At the HSE06 on r²SCAN geometries level, an O atom (neighbours Ga at 1.84 Å (which has 4 O), Ga at 1.88 Å (3 O), Ga at 1.94 Å (4 O); 2.72 Å from the defect) at an O vacancy (charge +1; the missing O was bonded to 2 In and 1 Ga; nearest metals Ga at 1.8 Å, In at 2.3 Å, In at 2.6 Å, Zn at 2.7 Å and Ga at 3.1 Å) in amorphous InGaZnO4 of low density (4.75 g/cm³) (remark: not checked against measurements; a learned potential made the glass; this form is never the stable one in HSE06) shows a one-third of the trace of the ¹⁷O hyperfine tensor of -62.6 MHz, a principal ¹⁷O hyperfine coupling constant of smallest magnitude of -51.5 MHz, a ¹⁷O hyperfine coupling Ayy (intermediate-magnitude principal value) of -52.0 MHz and a ¹⁷O hyperfine coupling Azz (largest-magnitude principal value) of -84.4 MHz.